Computed values

Ni6Ga2In [C2/m] by r²SCAN+rVV10 -> calculated electronic band gap 0.00 eV
monoclinic TiV₂NbO₈ [P2/m, #10], at a pressure of 7.5 GPa by DFT (LDA) -> electronic density of states near the Fermi level (within about 0.4 eV) 0.558 states/eV per atom, electron spin polarization in an energy window around E_F 71.81 %, max. atomic spin moment m_s 1.089 μB
monoclinic As₄Se₂S₃ [C2/c, #15], -2.4% uniaxial strain parallel to [100] by revPBE0 -> onset of the high-absorption region (α ≥ 10/μm) 2.799 eV, reflectance (589 nm) 27.17 %, real refractive index (589 nm) 3.178, real refractive index (193 nm) 2.259, absorption index k at 193 nm 1.804
cubic NaBaP [F4̄3m, #216] by DFT-HSE06 -> calculated electronic band gap 1.84 eV
orthorhombic ScCu₃O₆ [Cmmm, #65], -1% uniaxial strain parallel to [010] by optB88-vdW -> electronic density of states near the Fermi level (within about 0.2 eV) 0.672 states/eV per atom
orthorhombic CsMg₂Hg₂As₃ [Pmmm, #47] by DFT-HSE06 -> calculated lowest direct band-gap energy E_dir 0.655 eV
Ti5BSn3 [P63/mcm] by DFT-r2SCAN -> calculated density 6.533 g/cc, average nearest-neighbor distance ⟨d_NN⟩ 2.547 Å, unit-cell edge length a 8.089 Å, length of lattice vector c 5.438 Å, avg. 1NN shell distance (Ti site) 2.655 Å
AgAu5Sn4Sb4 [P-1], at 4 GPa by DFT-r2SCAN -> longest Sb–X distance (X = first-shell neighbor) 3.063 Å, change in cell volume -4.954 %